Compound	Space group	System	Theory	Remark	Isotropic ⁶⁹Ga hyperfine coupling a [MHz]	Axial ⁶⁹Ga hyperfine coupling b (A∥ = a + 2b) [MHz]
monoclinic InGaZnO4	P2/m	Co-for-Ga substitution (Co_Ga), Ga and Zn ordered in rows, charge +1, spin 3/2, about Cs symmetry, nucleus: Ga with 5 O at 1.86 to 2.14 Å, 3.32 Å from the atom with the most spin, mean of 2 alike	DD-PBE0 on HSE06 geometries	the ground state is unsure; the isotropic part lacks core polarization	5.42	1.22
monoclinic Ga2O3	-	Ga monovacancy (V_Ga), charge 0, spin 1/2, on the Ga site with 4 O at a mean 1.84 Å, about C1 symmetry, nucleus: Ga with 4 O at 1.80 to 1.99 Å, 2.76 Å from the atom with the most spin	hybrid DFT (HSE06)	this charge is never the stable one; the isotropic part lacks core polarization	-27.4	1.39
hexagonal GaN	-	H–F complex (H_i–F_i), charge +1, spin 1/2, about C1 symmetry, nucleus: Ga with 4 N at 1.90 to 1.94 Å, 1.9 Å from the atom with the most spin	DD-PBE0 on HSE06 geometries	a lower, rearranged state exists; the isotropic part lacks core polarization	-79.1	3.44
zinc-blende GaAs	-	Ga monovacancy (V_Ga), charge 0, spin 3/2, about C3v symmetry, nucleus: Ga with 4 As at 2.45 to 2.47 Å, 2.46 Å from the atom with the most spin, mean of 3 alike	r2SCAN on HSE06 geometries	the isotropic part lacks core polarization; in a test radical the isotropic part was over 25% off the all-electron value	-10.4	2.06